r2SCAN+rVV10 run on amorphous silicon oxycarbide with 9% C and no H (modelled as Si42C10O64), reaction Si-O + NH3 → Si-NH2 + H-O of one molecule with one Si-O bond, at one 1.67 Å bond picked for a low transition state, with the attacked Si bonded to 4 O, and the leaving O to 2 Si at an angle of 158° to the bond (remark: this method missed its lab check on reaction energies; the glass is a bond-switching model) finished: reaction Gibbs energy at 25 °C and 1 bar partial pressure of each gas = -0.21 eV, reaction Gibbs energy at 400 °C and 1 bar partial pressure of each gas = 0.39 eV, reaction Gibbs energy at 900 °C and 1 bar partial pressure of each gas = 1.16 eV
scalar-relativistic LDA run on neutral C atom interacting with a neutral Zr atom in vacuum, lowest electronic state found, relative to the separate atoms (remark: not checked against measurements) finished: interaction energy at a separation of 0.9 Å = 59.54 eV, interaction energy at a separation of 1 Å = 32.49 eV, interaction energy at a separation of 1.1 Å = 15.92 eV, interaction energy at a separation of 1.2 Å = 6.029 eV, interaction energy at a separation of 1.3 Å = 0.135 eV, interaction energy at a separation of 1.4 Å = -3.340 eV
rev-vdW-DF2 run on MoO₂(C₂H₄)Cl_ads on molybdenum (110) finished: shortest bond between an Mo atom of the adsorbate and an Mo atom of the surface = 2.45 Å, shortest adsorbate-to-substrate C–Mo bond distance = 2.23 Å, shortest adsorbate-to-substrate H–Mo bond distance = 2.06 Å, shortest adsorbate-to-substrate Cl–Mo bond distance = 2.60 Å, shortest adsorbate-to-substrate O–Mo bond distance = 2.11 Å, r(Mo–C) within the adsorbate = 2.32 Å
scalar-relativistic r2SCAN run on neutral Pd atom interacting with a neutral Bi atom in vacuum, lowest electronic state found finished: highest occupied molecular orbital (HOMO) energy at r = 0.4 Å = -3.18 eV, highest occupied molecular orbital (HOMO) energy at r = 0.45 Å = -5.06 eV, highest occupied molecular orbital (HOMO) energy at r = 0.5 Å = -5.64 eV, highest occupied molecular orbital (HOMO) energy at r = 0.6 Å = -2.56 eV, highest occupied molecular orbital (HOMO) energy at r = 0.7 Å = -3.10 eV, highest occupied molecular orbital (HOMO) energy at r = 0.8 Å = -4.19 eV
harmonic transition-state theory on rev-vdW-DF2 run on reaction TaCp2* → Ta(cyclo[CCHCHCHCH])(Cp)* + H* on Si-terminated TaSi2(10-12) (remark: this method missed its lab check on barriers; the surface itself rearranges) finished: 200 °C forward rate constant, log10(k/s⁻¹) = 9.8, 300 °C forward rate constant, log10(k/s⁻¹) = 10.3, 400 °C forward rate constant, log10(k/s⁻¹) = 10.6, base-10 logarithm of the per-site reverse rate constant in s⁻¹ at 300 °C and unit coverages = 1.4
HSE06 on r2SCAN geometries run on a-InGaZnO₄ at a low density of 4.75 g/cm³, O atom (bonded to 2 In, 1 Ga and 1 Zn; 1.92 Å from the defect) at interstitial H (charge +1; as a hydroxyl; nearest metals Zn at 2.3 Å, Zn at 2.4 Å, In at 2.6 Å, Zn at 2.7 Å and Ga at 2.9 Å) (remark: such values missed their lab check; a learned potential made the glass) finished: NQCC C_Q for ¹⁷O = 3.46 MHz
r2SCAN ΔSCF on r2SCAN+rVV10 geometries run on Si(110):H with a single H on every topmost Si atom, Cl atom (in ClMoO2; bonded to Mo) of the adsorbed product of the step Si-H* + MoO2Cl2 → Si-MoO2Cl* + HCl, coverage 0.80 per nm² (remark: its lab check passed, but had no case like this; the product may have lower forms; less sure, as electrons probably drifted into a level that the hole pulls down) finished: Cl 2p3/2 XPS binding energy referred to the vacuum level of the surface before adsorption and calibrated to a single measured peak = 203.97 eV
optB88-vdW//rev-vdW-DF2 run on reaction NiCl2* + SiH3* → NiCl* + SiH3Cl* on Ni-terminated δ-Ni2Si(100) (axes b < a < c) (remark: this method puts whole depositions too far uphill) finished: reaction energy relative to isolated adsorbed species, without coadsorbate interactions = 0.33 eV